We ran HSE on ZnNiB2O5 [P-1] (remark: the magnetic order is undecided) and found that its magnetic moment per atom is 0.0 μB/atom.
We ran r²SCAN+rVV10 on MgHgZn2Te4 [I-42m] and found that its magnetic moment per atom is 0.0 μB/atom.
When sodium hexahydroxogermanate(IV) [R-3] is calculated with r²SCAN+rVV10, the magnetic moment per atom is 0.0 μB/atom.
We ran r²SCAN on Ba2NbVC2N2 [Pmma] and found that its magnetic moment per atom is 0.0 μB/atom.
We ran r²SCAN on BaLaScRuSiO3 [P4/nmm] and found that its magnetic moment per atom is 0.0 μB/atom.
We ran r²SCAN on La2Nd2Ir11 [P-3m1] (remark: 4f moments left out) and found that its magnetic moment per atom is 0.0 μB/atom.
When Ga2MoO6 [P4_2/mnm] is calculated with r²SCAN+U, the magnetic moment per atom is 0.0 μB/atom.
We ran r²SCAN on Zr2Ta2C3 [R-3m] and found that its magnetic moment per atom is 0.0 μB/atom.
We ran r²SCAN+rVV10 on WRe3ON7H4 [P3m1] and found that its magnetic moment per atom is 0.0 μB/atom.
When τ-Ni21Sn2B6 is calculated with r²SCAN, the magnetic moment per atom is 0.0 μB/atom.
When trilithium niobate [Pmn2_1] is calculated with r²SCAN, the magnetic moment per atom is 0.0 μB/atom.
We ran r²SCAN+U on Li3Mg5Ti14Si2O32 [P1] and found that its magnetic moment per atom is 0.0 μB/atom.
When Sc3HfN [P3m1] is calculated with r²SCAN, the magnetic moment per atom is 0.0 μB/atom.
When Ba4Zn5As4O3 [C222_1] is calculated with r²SCAN+rVV10, the magnetic moment per atom is 0.0 μB/atom.
We ran HSE on GaSnSbO6 [P42nm] and found that its magnetic moment per atom is 0.0 μB/atom.
We ran r²SCAN+rVV10 on LiGdHg22Cd8S32 [P-42m] (remark: the magnetic order is undecided) and found that its magnetic moment per atom is 0.1 μB/atom.
We ran r²SCAN on CaScAl [I4/mmm] (remark: the magnetic order is undecided) and found that its magnetic moment per atom is 0.0 μB/atom.
When Gd8V7O24 [P-1] is calculated with r²SCAN+U (remark: the magnetic order is undecided), the magnetic moment per atom is 1.2 μB/atom.
When Mg2CdTe3 [Cc] is calculated with r²SCAN+rVV10, the magnetic moment per atom is 0.0 μB/atom.
When Mg15Zn4O19 [C2/m] is calculated with HSE, the magnetic moment per atom is 0.0 μB/atom.
We ran r²SCANh on BeSe [P63/mmc] and found that its magnetic moment per atom is 0.0 μB/atom.
We ran r²SCAN on La5RhS4 [I4/m] and found that its magnetic moment per atom is 0.0 μB/atom.
We ran r²SCAN+U on KBa23Co7O36(NO4) [C2] and found that its magnetic moment per atom is 0.1 μB/atom.
When Ba2Sr2ZrW3O6N6 [Amm2] is calculated with r²SCAN+rVV10, the magnetic moment per atom is 0.0 μB/atom.